When N_O defect near the interface between amorphous Al2O3 and the amorphous InGaZnO4 beneath it (layer: amorphous Al2O3, distance from interface 2: 0.4 Å, bonded atoms: 2 Al + 2 In) is calculated with TASK (remark: one site in one model; a metastable level in HSE06; the glass itself may hold the carrier; includes a wider rearrangement of the stack; not converged with the cell's size; the same calculation in HSE06 missed its lab check), the E(+3/+2) − E_V, with E_V of amorphous InGaZnO4 is 0.92 eV.
When C on O's site with added F near the interface of amorphous SiO2 on amorphous InGaZnO4 (1.7 Å into the amorphous InGaZnO4 from interface 1) is calculated with TASK (remark: one site in one model; one charge is only metastable; the passivant doesn't stay bonded at the defect; includes a wider rearrangement of the stack; an unsure charge correction; the same calculation in HSE06 missed its lab check), the E(+3/+2) − E_V, with E_V of amorphous InGaZnO4 is 3.69 eV.
We ran TASK on Sn on Ga's site near the interface of amorphous HfO2 on amorphous InGaZnO4 (1.2 Å into the amorphous InGaZnO4 from interface 1) (remark: one site in one model; one charge is only metastable; the glass itself may hold the carrier; includes a wider rearrangement of the stack; an unsure charge correction; the same calculation in HSE06 missed its lab check) and found that its E(+1/-1) − E_V, with E_V of amorphous InGaZnO4 is 3.00 eV.